Q: What does rev-vdW-DF2 give for the reaction SiH3N(C(CH3)(NCH(CH3)2))(CH(CH3)2)* → SiH2N(C(CH3)(NCH(CH3)2))(CH(CH3)2)* + H* on Ni/Si-terminated NiSi(111) (remark: not checked against measurements)?
A: The reaction energy for separately adsorbed reactants and products is -1.43 eV.

Q: What does rev-vdW-DF2 give for the elementary step CH3CH(CH3)CH2C(CH3)CH3* + * → CH3CH(CH3)CHC(CH3)CH3* + H* on Ru(10-15) (remark: not checked against measurements)?
A: The reaction energy for separately adsorbed reactants and products is -0.66 eV.

Q: What does RPBE//rev-vdW-DF2 give for the reaction CH3F* → CH3* + F* on Si-terminated TaSi2(10-12) (remark: not checked against measurements)?
A: The reaction energy for separately adsorbed reactants and products is -1.83 eV.

Task: estimate the r²SCAN+rVV10 result for the reaction P=O + HF → P(F)-OH of one molecule with one P=O bond in phosphosilicate glass with one P to eight Si (modelled as Si32P4O74) (lowest found in a search over such bonds) (remark: this method missed its lab check on reaction energies; the glass is a bond-switching model).
Answer: energy of the product minus that of the free molecule plus the empty glass -0.48 eV

Q: What does ωB97M-V//r²SCAN+rVV10 give for the reaction benzotriazole → C6H4N3* + H* (by N-H scission, opening one of the surface's Si-O bonds) on methylated amorphous SiO2 (a model of SiOCH), with 2.8 Si-CH3 and 1.4 OH per nm² (1.45 nm² cell) (remark: not checked against measurements; one patch of a glass that a learned potential made; the slab may have a lower form)?
A: The final-state energy with products adsorbed, relative to reactants at infinite separation is 0.76 eV.

Q: What does RPBE//rev-vdW-DF2 give for dissociation of adsorbed CH3C(CH)C(CH2)CH2 into CH3C(C)C(CH2)CH2* and H* on Al-terminated RuAl(100) (remark: not checked against measurements)?
A: The reaction energy for separately adsorbed reactants and products is 1.22 eV.

Q: What does optB88-vdW//rev-vdW-DF2 give for metal–ligand bond cleavage on Rh(211) (Rh(cyclo[C(CHCH3)CHCHCHCH])(chd)* → Rh(chd)* + cyclo[C(CHCH3)CHCHCHCH]*) (chd: 1,3-cyclohexadiene) (remark: this method puts whole depositions too far uphill)?
A: The reaction energy for separately adsorbed reactants and products is -0.62 eV.

Q: What does rev-vdW-DF2 give for CH3CH(a) → CH2CH(a) + H(a) on Al3Sc(111)-Al/Sc (remark: not checked against measurements)?
A: The reaction energy for separately adsorbed reactants and products is 0.54 eV.

Q: What does r²SCAN+rVV10 give for the reaction Si-H* + SiMe3(NMe2) → Si-NMe2* + SiHMe3 (SiMe3(NMe2) = (dimethylamino)trimethylsilane) on Si(100)-(2×1), with one NH2 and one H on each dimer, and every NH2 on the same side of the row (1.18 nm² cell) (remark: not checked against measurements)?
A: The final-state energy with products adsorbed, relative to reactants at infinite separation is -0.24 eV, the energy of the separated products relative to the separated reactants is 0.07 eV and the gaseous product desorption energy is 0.30 eV.

Task: estimate the rev-vdW-DF2 result for the loss of one CH3N(CH3)CH2CHN(CH3)CH3 ligand from Co(CH3N(CH3)CH2CHN(CH3)CH3)Cl2* to form CoCl2* and CH3N(CH3)CH2CHN(CH3)CH3* on silicon-terminated CoSi2(111) (remark: this method puts whole depositions too far uphill; a bond is so stretched that an adsorbate may be little more than its pieces).
Answer: reaction energy for separately adsorbed reactants and products -0.46 eV

Task: estimate the r²SCAN+rVV10 result for the reaction [C2H5O]* + MoCl5 → Cl* + [C2H5O]MoCl4 at a full inhibitor layer of ethanol (bound by EtOH + OH* → C2H5O* + H2O; 5.6 per nm²) on Cu2O(100) with 5.6 bridging OH per nm² (a model of copper's native oxide) (1.43 nm² cell) (remark: not checked against measurements; other bonds change too).
Answer: final-state energy with products adsorbed, relative to reactants at infinite separation -1.45 eV and energy of the separated products relative to the separated reactants -0.92 eV

Q: What does HSE06-D3(BJ)//r²SCAN+rVV10 give for the etch step (*N)ZrF3 + HF(g) → *NH + ZrF4(g) (HF breaking the last Zr-N back bond; once the site has reacted with 2 HF; Zr in place of the reacting Si atom; the site also has a dative bond to *NH2) on β-Si3N4(0001) (NH2: 6.0 nm⁻², NH: 6.0 nm⁻²) (1.50 nm² supercell) (remark: not checked against measurements)?
A: The energy of the separated products relative to the separated reactants is 0.51 eV, the energy of the adsorbed products relative to the separated reactants is -1.41 eV and the E_des of the gaseous product is 1.92 eV.

Task: estimate the optB88-vdW//rev-vdW-DF2 result for the elementary step MoHF4* + * → MoF4* + H* on Mo(110) (remark: this method puts whole depositions too far uphill).
Answer: reaction energy for separately adsorbed reactants and products -0.55 eV

Task: estimate the RPBE//r²SCAN+rVV10 result for the reaction SiH3* → SiH2* + H* (decomposition of an adsorbed fragment; the group's H moves to a surface C atom that is bonded to its site) at two bonded surface atoms (Si-SiH3 and bare C) on otherwise H-covered 4H-SiC(11-20) (surface cell area 1.07 nm²) (remark: not checked against measurements).
Answer: reaction energy -0.51 eV

Task: estimate the r²SCAN+rVV10 result for the reaction HfI4 → HfI3* + I* on bare Pt(111) slab (1.07 nm² surface unit cell) (remark: not checked against measurements; its electronic state is in doubt).
Answer: E(adsorbed products) − E(separated reactants), with the surface annealed -4.69 eV

Q: What does optB88-vdW//rev-vdW-DF2 give for CH3CHO(a) → CH3CO(a) + H(a) on RhAl(110)-Al/Rh (remark: not checked against measurements)?
A: The reaction energy for separately adsorbed reactants and products is -0.39 eV.

Q: What does rev-vdW-DF2 give for the reaction Ti(HN(CH3)2)(N(CH3)2)2Cp(NH)* → Ti(N(CH3)2)2Cp(NH)* + HN(CH3)2* on N/Ti-terminated TiN(100) (remark: this method puts whole depositions too far uphill)?
A: The reaction energy for separately adsorbed reactants and products is -0.56 eV.

Task: estimate the RPBE//rev-vdW-DF2 result for the adsorbed-state dissociation Al(N(CH3)2)Cl2* → AlCl2* + N(CH3)2* on IrAl(110) terminated by both Al and Ir (remark: this method puts whole depositions too far uphill).
Answer: reaction energy for separately adsorbed reactants and products 0.36 eV

Task: estimate the RPBE//rev-vdW-DF2 result for the reaction TaHF4* → TaF4* + H* on Al-terminated Al3Ta(110) (remark: this method puts whole depositions too far uphill).
Answer: reaction energy for separately adsorbed reactants and products 0.26 eV

Q: What does HSE06-D3(BJ)//r²SCAN+rVV10 give for the reaction NH3(g) → NH2* + H* (dissociative adsorption; NH2 goes to the Al atom and H to the N atom) at two bonded surface atoms (bare Al and bare N) on clean GaN(10-10) (1.32 nm² cell) (remark: not checked against measurements; a state may be no true minimum)?
A: The reaction energy with the separated reactants as the zero of energy, to the product is -2.35 eV.

Task: estimate the rev-vdW-DF2 result for the reaction CH* → C* + H* on Al-terminated γ-TiAl(110) (remark: not checked against measurements).
Answer: reaction energy for separately adsorbed reactants and products -0.02 eV

Task: estimate the optB88-vdW//rev-vdW-DF2 result for CHCHCHCCH dissociation into CHCHCCH and CH on the Si-terminated (011) surface of IrSi (lattice axes b < a < c) (remark: not checked against measurements).
Answer: reaction energy for separately adsorbed reactants and products 0.73 eV

Task: estimate the RPBE//rev-vdW-DF2 result for the reaction SiH3Br* → SiH3* + Br* on Si-terminated TiSi(210) (axes b < c < a) (remark: not checked against measurements).
Answer: reaction energy for separately adsorbed reactants and products -0.24 eV

Task: estimate the rev-vdW-DF2 result for the reaction Zn(C2H5)* + H* → Zn* + C2H6* on Ir(111) (remark: this method puts whole depositions too far uphill).
Answer: reaction energy for separately adsorbed reactants and products -0.07 eV

Q: What does rev-vdW-DF2//r²SCAN+rVV10 give for the reaction [C5H7O2]* + HfCp(NMe2)3 → NMe2* + [C5H7O2]Hf(C5H5)(NMe2)2* (HfCp(NMe2)3 = (cyclopentadienyl)tris(dimethylamido)hafnium) at a full inhibitor layer of acetylacetone (enol) (bound by Hacac → C5H7O2* + ½ H2; 2.7 per nm²), less one molecule per cell, on bare Cu(111) slab (1.48 nm² surface unit cell) (remark: not checked against measurements; a product has no bond to the surface, and might desorb)?
A: The final-state energy with products adsorbed, relative to reactants at infinite separation is -1.49 eV.

Q: What does r²SCAN+rVV10 give for the reaction O-H* + SiH3Cl → O-SiH2Cl* + H2 on amorphous Al2O3 with 7.2 OH per nm² (1.11 nm² cell) (remark: not checked against measurements; one patch of a glass that a learned potential made; other bonds change too; the slab has a lower form)?
A: The final-state energy with products adsorbed, relative to reactants at infinite separation is -1.27 eV, the energy of the separated products relative to the separated reactants is -1.18 eV and the gaseous product desorption energy is 0.09 eV.

Task: estimate the RPBE//rev-vdW-DF2 result for the reaction Pt(MeCp)(CH3)2* → Pt(CH3)2* + (MeCp)* on Si-terminated PtSi(011) (axes b < a < c) (remark: this method puts whole depositions too far uphill; a pose with a barely broken bond is lower).
Answer: reaction energy for separately adsorbed reactants and products -1.12 eV

Task: estimate the RPBE//rev-vdW-DF2 result for *NH3 + *Cl → *NH2 + *HCl over Mo/N-terminated β-phase Mo2N(001) (remark: not checked against measurements; the program warned about an electronic state).
Answer: reaction energy for separately adsorbed reactants and products 1.74 eV

Q: What does optB88-vdW//rev-vdW-DF2 give for Cl loss from SiCl2I* to give SiClI* and Cl* on Si-terminated C49-TiSi2(021) (a axis shortest, b axis longest) (remark: not checked against measurements; the surface itself rearranges; a bond is so stretched that an adsorbate may be little more than its pieces)?
A: The reaction energy for separately adsorbed reactants and products is -0.55 eV.

Task: estimate the r²SCAN+rVV10//rev-vdW-DF2 result for AlH2Cl(a) → AlHCl(a) + H(a) on NiAl(110)-Al/Ni (remark: this method puts whole depositions too far uphill).
Answer: reaction energy for separately adsorbed reactants and products -0.33 eV

Task: estimate the optB88-vdW//rev-vdW-DF2 result for the reaction Al(C2H5)2(Cp)* → Al(C2H5)2* + (Cp)* on Al/Co-terminated CoAl(110) (remark: this method puts whole depositions too far uphill).
Answer: reaction energy for separately adsorbed reactants and products 0.25 eV

Task: estimate the ωB97M-V//r²SCAN+rVV10 result for the reaction O-H* + MoO2Cl2 → O-MoO2Cl* + HCl at a full inhibitor layer of trimethoxy(propyl)silane (bound by Si(nPr)(OMe)3 + H* → SiC5H13O2* + CH4O; 2.5 per nm²), less one molecule per cell, on amorphous HfO2 with 6.7 OH per nm² (1.19 nm² cell) (remark: not checked against measurements; one patch of a glass that a learned potential made; the separated products may be too high).
Answer: energy of the separated products relative to the separated reactants -0.64 eV